Crystal & Symmetry & Method & Remark & Formation energy per atom [eV atom⁻¹] \\
\hline
Ga₃Al₃P₂Sb₄ & P3m1 & DFT (LDA) & doubtful: it includes the strain energy of another functional's geometry & -0.15 \\
ordered PbSnSe₀.₅STe₀.₅ & Cm & DFT (LDA) & doubtful: it includes the strain energy of another functional's geometry & -0.44 \\
GaAl₄N₂P₃ & I4̄m2 & DFT (LDA) & doubtful: it includes the strain energy of another functional's geometry & -0.77 \\
Be₃ZnSe₄ & Amm2 & r2SCAN+SOC & doubtful: it includes the strain energy of another functional's geometry & -0.88 \\
LiBa2TiO6 & Fm-3m & hybrid DFT (HSE06) & doubtful: it includes the strain energy of another functional's geometry & -2.09 \\
Cd2Zn3SSe4 & Cm & DFT (r2SCAN) & - & -0.82 \\
HgGeS & P3m1 & PBEsol+D3(BJ) & doubtful: it includes the strain energy of another functional's geometry & -0.18 \\
Sn₃WS₆Se₂ & P3m1 & rVV10 & - & -0.39 \\
Zr2C & P-3m1 & DFT-PBEsol & - & -0.65 \\
Pd2AsTe & P-6m2 & mBEEF & - & -0.42 \\
ordered Hg₀.₄Zn₀.₆S₀.₈Se₀.₂ & R3m & PET-OMat-S (machine-learned potential) & - & -0.49 \\
In₂GeSb₂Te₇ & P3̄m1 & DFT (r2SCAN) & doubtful: it includes the strain energy of another functional's geometry & -0.21 \\
SrAuBi & P6̄m2 & rMS-RPBEl & doubtful: it includes the strain energy of another functional's geometry & -0.75 \\
Ti₄ZnCoN₂ & Amm2 & DFT-PBEsol & - & -1.14 \\
FeRhSi₂ & P4/mmm & mBEEF & - & -0.46 \\
TiPdB & P3̄m1 & hybrid DFT (HSE06) & doubtful: it includes the strain energy of another functional's geometry & -0.84 \\
ZrTeHBr & R3m & SevenNet-0+D3(BJ) (machine-learned potential) & - & -1.07 \\
Pb₂SnSSe₂ & Imm2 & DFT (r2SCAN) & - & -0.59 \\
HfNb₃C₂P₂ & P3m1 & PET-MAD-S 1.6 (machine-learned potential) & - & -1.02 \\
CsZnInBr₂Cl₄ & C2 & DFT (LDA) & doubtful: it includes the strain energy of another functional's geometry & -1.43 \\
TiMo₂ & Cmcm & hybrid DFT (HSE06) & - & -0.10 \\
Zr₃Rh₂In₃ & P6̄2m & hybrid DFT (HSE06) & doubtful: it includes the strain energy of another functional's geometry & -0.77 \\
InSiCN & P3m1 & hybrid DFT (HSE06) & - & -0.10 \\
Cd4HgS4Te & Imm2 & PET-OMat-S (machine-learned potential) & - & -0.49 \\